Simulation summary

## MgZr(BO3)2 in R-3
r²SCAN results
gravimetric heat capacity at constant volume (298 K): 0.667 J/g·K

## BaSrAuN in Cmcm, at 300 K
r2SCAN+rVV10 results
median mean free path (MFP) of heat-conducting phonons: 3.4 nm
median phonon group velocity (heat-carrying modes): 1.5 km s⁻¹
median relaxation time of heat-carrying phonons: 2.4 ps

## S3 Se1 Sn2 in Cm, conduction electrons
r2SCAN + spin-orbit coupling results
peak τ-scaled power factor σS²/τ at 300 K: 16 ×10¹⁰ W/(m K² s)
peak τ-scaled power factor σS²/τ at 600 K: 42 ×10¹⁰ W/(m K² s)
peak τ-scaled power factor σS²/τ at 900 K: 70 ×10¹⁰ W/(m K² s)

## Bi6TiO8(PO4)2 in C2
r²SCAN results
frequency of the most intense IR-active phonon: 1104 cm⁻¹
highest infrared intensity among the vibrational modes: 2812 km/mol
sum of infrared (IR) band intensities: 29279 km/mol
maximum polar-mode LO frequency ω$_{LO}$: 1152 cm⁻¹

## AgScCr$_2$O$_8$·2H$_2$O in P$\bar{1}$
r²SCAN results
O–H nearest-neighbor distance: 0.98 angstrom
Cr–O nearest-neighbor distance: 1.60 angstrom
Sc–O nearest-neighbor distance: 2.07 angstrom
Ag–O nearest-neighbor distance: 2.35 angstrom

## clinometaborite (metaboric acid), positive charge carriers (holes)
r2SCAN + spin-orbit coupling results
remark: The holes are so heavy that they may hop rather than move in bands, which the calculation assumes
thermopower at 300 K for a doping level of 1e+18 cm⁻³: 776 μV/K
thermopower at 300 K for a doping level of 1e+19 cm⁻³: 578 μV/K
thermopower at 300 K for a doping level of 1e+20 cm⁻³: 379 μV/K
thermopower at 300 K for a doping level of 1e+21 cm⁻³: 181 μV/K

## Co3Pt5 in Cmmm
r²SCAN results
average phonon frequency of the Co atoms: 176 cm⁻¹
average phonon frequency of the Pt atoms: 125 cm⁻¹

## Ba4 O10 Pd1 Ti2 in Cmce, T/K = 300
r²SCAN results
median mean free path (MFP) of heat-conducting phonons: 11 nm
median phonon group velocity (heat-carrying modes): 2.4 km s⁻¹
median relaxation time of heat-carrying phonons: 4.8 ps